TiNb5C3 [P31m]; r2SCAN+SOC (remark: doubtful: the cell and its end members may not have kept one structure); energy of mixing from Nb2C and Ti2C in the P-3m1 structure -3.785 meV/atom